First-principles data

At the r2SCAN with independent particles and G0W0's gap, at 589 nm level, fluorite CdF2 [Fm-3m] (on the r2SCAN structure) shows an index of refraction (n) of 1.56 and a refractive index anisotropy (Δn) of 0.000. In the lab, it shows a refractive index of 1.56 (at 589 nm, 298 K).

According to RPBE, monoclinic Ca4PrO10B3 [Cm] (remark: of the electrons alone, at long wavelengths) has an index of refraction (n) of 1.78 and a refractive index anisotropy (Δn) of 0.0403.

At the B3LYP level, MgFe2O4 [Imma] (remark: of the electrons alone, at long wavelengths) shows an index of refraction (n) of 2.25 and a refractive index anisotropy (Δn) of 0.0882. Measurements on MgFe2O4 (spinel, Fd-3m) find a refractive index of 2.35 (at 589 nm).

At the HSE06+D3 level, melilite-type MgCa2Si2O7 (remark: of the electrons alone, at long wavelengths) shows an index of refraction (n) of 1.63 and a refractive index anisotropy (Δn) of 0.00863. Measurements on MgCa2Si2O7 (P-421m) find a refractive index of 1.65 (akermanite, at 589 nm, single value) and a size of the birefringence of 0.008 (åkermanite, at 589 nm, approximate value).

According to HSE06+D3, rock salt PbS (remark: of the electrons alone, at long wavelengths) has an index of refraction (n) of 3.78 and a refractive index anisotropy (Δn) of 0.000. Experimentally, it has a refractive index of 3.9 (at 589 nm).

According to RPBE, SmAlO3 [Pnma] (remark: of the electrons alone, at long wavelengths) has an index of refraction (n) of 2.08 and a refractive index anisotropy (Δn) of 0.0403.

At the RPBE level, rock salt BaSe [Fm-3m] (remark: of the electrons alone, at long wavelengths) shows an index of refraction (n) of 2.24 and a refractive index anisotropy (Δn) of 0.000. As measured, BaSe (Fm-3m) has a refractive index of 2.268 (cubic, at 589 nm, 298 K).

At the revPBE+D3 level, phenakite-type MoLi2O4 (remark: of the electrons alone, at long wavelengths) shows an index of refraction (n) of 1.69 and a refractive index anisotropy (Δn) of 0.00416.